Simulation summary

formula; case; functional; remark; segregation energy from its most stable site in bulk Ru (negative if bound) [eV]
hcp Ru asymmetric 77° GB (9 -5 -4 -3)/(-3 8 -5 -7) with interstitial O; position 98 in the MLIP stability order of 116 sites (most stable = 1), coverage of 1.09 solute atoms per nm²; GGA-PBEsol; "not checked against measurements; may depend on the cell's size"; -0.23